Computed values

cristobalite-like GeSe2 [I-42d]; PBEsol; electron effective mass: 0.54 mₑ
monoclinic Mg2CdHgTe4 [Cm]; PBEsol; electron effective mass: 0.10 mₑ
monoclinic SnSSe [Cc], +1.6% uniaxial strain parallel to [010]; PBE; electron effective mass: 0.34 mₑ
orthorhombic In2AlN3 [Cmc21], (100)-plane biaxial strain: -1.6%; PW91; electron effective mass: 0.13 mₑ
tetragonal LaTaO4 [P4/mmm], constrained to the LuTaO4 lattice; PBE; electron effective mass: 0.78 mₑ
Pb4Sn2P2O13 [Imm2], on the lattice of Pb4Sn2Sb2O13; PBEsol; electron effective mass: 0.42 mₑ
orthorhombic SnO2 [Pbcn], constrained to the TiO2 lattice; LDA; electron effective mass: 0.25 mₑ [experiment: unstrained SnO2 (P42/mnm): electron mass = 0.3 m_e (density-of-states)]
zincblende AlSb, (001)-plane biaxial strain: -4.5%; PBE; electron effective mass: 0.31 mₑ [experiment: unstrained AlSb (F-43m): electron mass = 0.39 m_e (300 K)]